DFT results

With rev-vdW-DF2, we obtain for substitutional Mn on the W site in freestanding 2H-WSe₂ monolayer a favored charge state with the Fermi energy at the gap centre of 0.00 e.